Simulation summary

| formula | system | theory | remark | ΔE of the passivation reaction with Cl$_2$ molecules as reference, E$_F$ = midgap of a-InGaZnO$_4$ (ΔE < 0 exothermic) [eV] | reaction energy of passivation by HCl with release of 1/2 H$_2$, Fermi level at midgap of amorphous InGaZnO$_4$ (negative = exothermic) [eV] |
|---|---|---|---|---|---|
| an O vacancy with added Cl near the interface of amorphous SiO2 on amorphous InGaZnO4 | 6.4 Å into the amorphous InGaZnO4 from interface 1 | HISS | one site in one model; a nearby site is lower; a lower state of another sort isn't counted; a lower structure may be missing; not checked against measurements | -0.76 | 0.26 |
| Cl-decorated O vacancy near the interface of amorphous Al$_2$O$_3$ on amorphous InGaZnO$_4$ | in the amorphous Al$_2$O$_3$, 2.0 Å away from interface 1 | HISS | one site in one model; a lower structure may be missing; not checked against measurements | -0.60 | 0.42 |